Calculated properties

## Nb2W2Mo3 (space group R3m)
BLYP results
remark: doubtful: it includes the strain energy of another functional's geometry
formation energy per atom: 0.34 eV/atom

## Ba3ZrSn2O9 (space group #123)
SevenNet-0 (machine-learned potential) results
formation energy per atom: -2.58 eV/atom